First-principles data

compound & symmetry & system & functional & calculated E$_g$ [eV] \\
\hline
PtSSe & Pmn2$_1$, #31 & - & rVV10 & 0.20 \\
CdSn$_3$O$_4$ & Amm2, #38 & +2% biaxial strain in the (001) plane, other dimensions held & r2SCAN+rVV10 & 0.00 \\
Ba2Cd3Ag & R-3m & on the lattice of Ba2Mg3Ag & PBEsol & 0.00 \\
ZrGe2O6 & P-31m & - & TASK & 4.90 \\